{"formula": "Zn₄P₆N₁₂S", "sg": "I4̄3m", "case": "neutral phosphorus vacancy, P-rich", "xc": "r2SCAN", "formation energy without structural relaxation [eV]": 13.42, "Δμ_tot [μB]": 1}